Simulation summary

Compound	Symmetry	Functional	Remark	Cell volume per atom [A^3/atom]
SrPd3Au2	Cmmm	OFR2	-	19.2
Ge₄MgSSe₄	R3m, no. 160	HISS	doubtful: it relaxed to a cell whose proportions differ from the given one's by over 8%	22.8